DFT results

β-Si3N4(0001) with 6.0 OH and 6.0 NH per nm², reaction O-H* + HfCp(NMe2)3 → O-Hf(NMe2)3* + CpH (HfCp(NMe2)3 = (cyclopentadienyl)tris(dimethylamido)hafnium), 1.50 nm² cell by r2SCAN+rVV10 (remark: not checked against measurements; the slab has a lower form) -> reaction energy (from the separated reactants to the separated products) -0.67 eV